Calculated properties

When defect chalcopyrite cadmium gallium selenide is calculated with r2SCAN+rVV10, the formation energy is -0.73 eV per atom.
We ran r2SCAN+rVV10 on In₂SrAs₂ (space group P6₃/mmc) and found that its formation energy is -0.80 eV per atom.
We ran r²SCAN on low-temperature monoclinic barium bismuthate (space group P2₁/c) and found that its formation energy is -2.00 eV per atom.
We ran r²SCAN on SnTi₂N (space group P6₃/mmc) and found that its formation energy is -1.16 eV per atom.
When Zn₂Ge₂AsP₃ (space group C2) is calculated with HSE, the formation energy is -0.26 eV per atom.
We ran r2SCAN+rVV10 on NiAs-type magnesium polonide and found that its formation energy is -0.72 eV per atom.
We ran r2SCAN+D4 on TaS₅ (space group P2₁/m) and found that its formation energy is -0.54 eV per atom.
Experiment gives As2Te3 (C2/m) a formation enthalpy of -38 kJ/mol, or -0.0788 eV/atom. We ran r2SCAN+D4 on beta-arsenic tritelluride (space group R3̄m) and found that its formation energy is 0.02 eV per atom.
We ran GGA-PBEsol on La3Si (space group Pnma) and found that its formation energy is -0.40 eV per atom.
We ran r²SCAN on PbSi₇N₁₀ (space group Pc) and found that its formation energy is -1.10 eV per atom.
In the lab, In(OH)3 (Im-3) shows a formation enthalpy of -895 kJ/mol (298 K). We ran r²SCAN on indium(III) hydroxide (space group R3̄) and found that its formation energy is -1.37 eV per atom.
We ran r²SCAN on Zr2Ir3Si5 (space group Ibam) and found that its formation energy is -0.91 eV per atom.
When Ir₃HfMg₂ (space group Cmmm) is calculated with r²SCAN, the formation energy is -0.74 eV per atom.
When NbSi2 (P6222) is measured, the formation enthalpy is -32.1 kcal/mol (298 K). When C40 NbSi2 (space group P6222) is calculated with DFT-LDA, the formation energy is -0.64 eV per atom.
We ran r²SCAN on Ga₃ZnSc₄ (space group R3̄m) and found that its formation energy is -0.60 eV per atom.
When UBi₆O₁₂ (space group R3̄) is calculated with r²SCAN, the formation energy is -1.74 eV per atom.